Computed values

## SrMg4Sn3 (P4/mmm)
r2SCAN results
absorption of a small sphere in water (400 to 700 nm): 7.0 μm²/μm³
absorption of a small sphere in water (700 to 1350 nm): 1.5 μm²/μm³